1. hydrogenated amorphous silicon nitride (SiN:H) with 20% H (modelled as Si44N62H26), reaction Si-N + H2S → Si-SH + H-N of one molecule with one Si-N bond, at one 1.79 Å bond picked for a low transition state, for a low product and as typical, with the attacked Si bonded to 1 H and 3 N, and the leaving N to 1 H and 2 Si at angles of 109° and 136° to the bond, in the product: r2SCAN+rVV10 (remark: the glass is a bond-switching model) net charge on the attacked Si by Bader partitioning 2.91 e, Bader charge of the leaving nitrogen -1.60 e, QTAIM charge of the molecule's S atom -0.82 e, q_Bader(transferred H) 0.44 e
2. vacuum-separated ZrO2 (101) slab containing 8 cation planes and constructed from the non-centrosymmetric orthorhombic structure (space group Pca2_1), polar axis along c, 4 H2O adsorbed on each surface and 1 H⁺ transferred from the positive to the negative surface per 37 Å² cell: one-shot HSE06 on r2SCAN+rVV10 orbitals and geometries (remark: not checked against measurements) surface energy σ (mean of both faces, relative to the crystal and free H2O at 0 K) -0.3 J m-2, E_rel w.r.t. monoclinic P21/c bulk and H2O(g) at 0 K -27.6 meV per cation, energy of the uncleaved crystal above the bulk monoclinic phase (space group P21/c) 62.4 meV per cation, cumulative H2O adsorption energy per cell on the initially bare film (negative if energetically favoured) -9.680 eV
3. clean molybdenum (110) surface, reaction SiMe3(NHSiMe3) → SiMe3* + NHSiMe3* (SiMe3(NHSiMe3) = hexamethyldisilazane), 1.12 nm² surface unit cell, gas-phase pressure of 10 Pa: transition-state theory on rev-vdW-DF2//r2SCAN+rVV10 (remark: this method missed its lab check on sticking probabilities; from a constrained structure, not a true saddle; with estimated vibrations) Arrhenius activation energy of the reaction from the adsorbed state at 250 °C 0.10 eV, decadic logarithm of the rate coefficient in s⁻¹ for reaction out of the adsorbed state at 250 °C 12.6, log10 of the back-reaction rate constant in s⁻¹ at 250 °C -0.6, log₁₀ of the forward reaction rate per surface site (s⁻¹) at 250 °C, back reaction ignored 4.2
4. aqueous species TeO2F2(OH)2²⁻, S = 0 state in an octahedral environment: B3LYP-D4/C-PCM with no outer waters highest harmonic frequency 3748 1/cm
5. a-Si3N4 slab terminated by NH2 (4.3 nm⁻²) and NH (4.3 nm⁻²), tricarbonyl(trimethylenemethane)ruthenium adsorbed on a full inhibitor layer of trichloro(propyl)silane (bound by Si(nPr)Cl3 + H* → SiC3H7Cl2* + HCl; 2.6 per nm²), 1.16 nm² supercell: transition-state theory on HSE06-D3(BJ)//r2SCAN+rVV10 (remark: not checked against measurements; one patch of a glass that a learned potential made; the slab has a lower form; with estimated vibrations) Arrhenius E_des for intact molecular desorption at 250 °C 0.53 eV, log10(k_des/s⁻¹) for molecular desorption at 150 °C 11.2, log10(k_des/s⁻¹) for molecular desorption at 250 °C 12.5
6. AlHMe2 adsorbed on bare Ge(100), with buckled dimers (p(2×2)), coverage 0.78 per nm², intact: r2SCAN+rVV10 (remark: at best metastable, as a reacted form is lower in r2SCAN+rVV10) net charge of the adsorbed species by Bader partitioning 0.25 e, change in vacuum level on adsorption -0.37 eV
7. a bilayer of α-In2Se3 (fourfold side up) on α-In2Se3 (fourfold side down) sliding from AbBcA BaCcB to AbBcA CbAaC stacking, at +2% biaxial strain, sites lettered from the bottom, anions in capitals: rev-vdW-DF2 (remark: the same calculation in r2SCAN+rVV10 missed its lab check; sensitive to the choice of valence shells) domain wall (DW) width (shear type, Frenkel-Kontorova estimate) 2.93 nm
8. low quartz (SiO2), C_{Si}–Sn_{Si} complex, charge +1, spin 1/2, about C1 symmetry, nucleus: Si with 4 O at 1.61 to 1.62 Å, 4.16 Å from the atom with the most spin: HSE06 (remark: the isotropic part lacks core polarization) isotropic part of the ²⁹Si hyperfine tensor -0.99 MHz, anisotropic HF interaction constant b for ²⁹Si (defined by A∥ = a + 2b) -0.37 MHz
9. gas-phase Si(OCH3)4···BH3 adduct formed prior to ligand exchange to SiH(OCH3)3 and BH2OCH3, S = 0: ωB97X-D3(BJ) silicon–oxygen distance for the bond that the reaction cleaves 1.68 Å, bond order (Mayer) of the Si–O bond broken on going from reactants to products 0.93, boron–hydrogen distance for the bond that the reaction cleaves 1.21 Å, bond order (Mayer) of the B–H bond broken on going from reactants to products 0.94, silicon–hydrogen distance for the bond that the reaction forms 2.68 Å, Si–H Mayer BO (bond made in the reaction) 0.03
10. reaction H2* → 2 H* on Ru(0001) precovered with 2.0 tmm per nm², 1.02 nm² cell, tmm: trimethylenemethane: harmonic transition-state theory on rev-vdW-DF2 (remark: this method missed its lab check on clean surfaces' barriers) log10(k_rev/s⁻¹) at 300 °C, per site at unit coverages 6.8, log10 of the unblocked reaction probability per gas-surface encounter at 300 °C (no blocking by the layer) 0.0
11. underdense amorphous InGaZnO4 of density 4.75 g/cm³, O atom (bonded to 2 In and 1 Zn; 2.53 Å from the defect) at interstitial H (charge -1; as H on metal; nearest metals In at 1.9 Å, In at 2.1 Å, In at 2.8 Å, In at 2.8 Å and Zn at 2.9 Å): r2SCAN (remark: not checked against measurements; a learned potential made the glass; the structure isn't a minimum in HSE06; usually not the lowest form at this charge; without the cell's charged background, about 0.2 eV higher per unit of positive charge; with the core hole its sign may differ) initial-state O 1s core-level binding energy shift relative to the O average in the defect-free film -0.14 eV, initial-state chemical shift of the O 1s XPS binding energy from the same atom's defect-free value -0.58 eV
12. Ge dangling bond back-bonded to two Ge and one O near the SiO2/Ge(001) interface, 0.6 Å into the Ge from interface 1, total charge 0, reaction: Ge• + H2 → Ge-H + H: RPBE + transition-state theory with a kT/h prefactor (remark: one path at one site in one model; the released atom ends up bonded, not free; not checked against measurements) log10 k_f (k_f in s⁻¹, ZPE-corrected) at 125 °C 4.7, log10 k_f (k_f in s⁻¹, ZPE-corrected) at 400 °C 8.3
13. the gas-phase dissociative ionization e⁻ + i-C4H10 → iBu + H⁺ + 2 e⁻, parent molecule: isobutane: CCSD(T)//ωB97X-D3(BJ) thermochemical onset at 0 K 17.92 eV
14. adsorbate-free Al(111), surface Al atom (bonded to 9 Al, and to O of the adsorbate; 0.1 Å above the adsorbate-free surface's top heavy atom; one of 3 alike) beside adsorbed atomic O, areal coverage of 0.91 per square nanometer: r2SCAN on r2SCAN+rVV10 geometries Al Bader charge (ground state) 0.69 e, Bader charge on Al in the core-hole state, including the charge of the hole -0.49 e
15. CoSi2 (Fm-3m), random distribution of silicon vacancies, 12.1 defects per 100 lattice sites, i.e. 18% of the Si sublattice: r2SCAN on PBEsol geometries (remark: the lattice partly rebuilt itself on relaxing; a cell changed shape, which a film might not allow; not fully relaxed) approx. Co share of PDOS(E_F) 85 %, approx. Si share of PDOS(E_F) 15 %
16. tetragonal (P42/nmc) phase of Hf0.5Zr0.5O2 doped with Er on 6.25% of cation sites, with 1.56% of the O sites vacant for charge compensation, in-plane lattice fixed to the polar phase's (111) plane at 0% biaxial strain, most stable orientation of this phase, one Hf15Zr15Er2O63 special quasirandom structure: LDA (remark: not checked against measurements) pseudocubic short-axis length 5.028 Å, intermediate pseudocubic lattice parameter 5.043 Å, max(a_pc, b_pc, c_pc) 5.110 Å
17. a-Ta2O5 (4.7 OH/nm²), reaction O-H* + MoCl5 → O-MoCl4* + HCl, 1.27 nm² supercell: r2SCAN+rVV10 (remark: one patch of a glass that a learned potential made; other bonds change too; the slab has a lower form) Mo–O bond length of the newly formed bond in the product 1.71 Å
18. non-crystalline In–Ga–Zn oxide with [In]:[Ga]:[Zn] = 2:1:1, In atom (with a share of the trapped electrons; neighbours O at 2.11, 2.18, 2.20, 2.26 and 2.26 Å; nearest metal In at 2.87 Å; 1.86 Å from the defect) at an O vacancy (charge 0; the missing O was bonded to 3 In; nearest metals In at 1.7 Å, In at 1.9 Å, In at 2.3 Å, In at 3.1 Å and Ga at 3.3 Å): HSE06 on r2SCAN geometries (remark: such values missed their lab check, which had only other elements; a learned potential made the glass) ¹¹⁵In quadrupole coupling C_Q (eQV_zz/h) -185 MHz, quadrupolar asymmetry 0.52
19. non-crystalline In–Ga–Zn oxide with [In]:[Ga]:[Zn] = 4:1:1, O atom (bonded to 2 In, 1 Ga and 1 Zn; 3.65 Å from the defect) at an O vacancy holding one H (charge -1; as H on metal; the missing O was bonded to 3 In and 1 Ga; nearest metals In at 2.2 Å, In at 2.2 Å, Ga at 2.6 Å, In at 2.9 Å and In at 3.0 Å): HSE06 on r2SCAN geometries (remark: such values missed their lab check; a learned potential made the glass; metals trap two of the electrons, and in HSE06 such forms are almost never as stable as charge +1; includes a lasting rearrangement of the glass) ¹⁷O quadrupole coupling C_Q (eQV_zz/h) 1.89 MHz
20. the aqueous equilibrium [Cr(H2O)6]³⁺ + C3H3N2⁻ ⇌ [Cr(C3H4N2)(OH)(H2O)4]²⁺ + H2O, ligand, in any protonation state: imidazole: PBE0-D3(BJ)/SMD//B3LYP-D4 with 12 explicit outer waters (remark: the same calculation in ωB97M-V/SMD missed its lab check; the method's mean absolute error on like measurements is 2.2 log units) log K for binding at 25 °C 16.1
21. pair of neutral Os and Bi atoms in vacuum, lowest-energy state found, classical scattering from the repulsive branch, as a function of c.m. collision energy: scalar-relativistic ωB97M-V (remark: not checked against measurements) transport cross-section σ_tr at E = 100 eV 6.12 Å², transport cross-section σ_tr at E = 300 eV 4.05 Å², transport cross-section σ_tr at E = 1000 eV 2.38 Å², transport cross-section σ_tr at E = 3000 eV 1.38 Å²
22. SiO2 on Si(001) (model 2), Si dangling bond (backed by three Si, a centre of the Pb family) near the interface, 1.2 Å into the Si from interface 2, total charge 0, reaction: Si-H + H′2 → Si-H′ + HH′: HSE06 + transition-state theory with a kT/h prefactor (remark: one path at one site in one model; this method missed its lab check) log10(k_rev/s⁻¹) with zero-point energy correction at 125 °C -18.0, log10(k_rev/s⁻¹) with zero-point energy correction at 400 °C -5.2
23. a free-standing (001) film of 4 cation layers cut from monoclinic (P21/c) Hf0.5Zr0.5O2, Hf and Zr in alternate planes, with 2 × (O replaced by 2 F) on each face per 27 Å² cell: LDA on r2SCAN+rVV10 geometries (remark: not checked against measurements) surface energy σ (mean of both faces, relative to the crystal and free HF and H2O at 0 K) -1.0 J m-2, formation energy relative to bulk monoclinic P21/c and gas-phase HF and H2O at 0 K -427.6 meV per cation, energy of the uncleaved crystal above the bulk monoclinic phase (space group P21/c) 0.3 meV per cation, substitution energy per O replaced with 2 F, relative to the clean slab, with HF as reactant and H2O as by-product (negative if exothermic) -2.422 eV, absolute vacuum-level difference between the two surfaces 0.04 eV
24. gas-phase dissociative ionization e⁻ + Rh(hfac)(C2H4) → Rh(hfac) + C2H4⁺ + 2 e⁻, hfac: hexafluoroacetylacetonato: PBE0-D3(BJ)//ωB97X-D3(BJ) (remark: not checked against measurements; a ground state's spin is unsure) thermochemical onset at 0 K 12.06 eV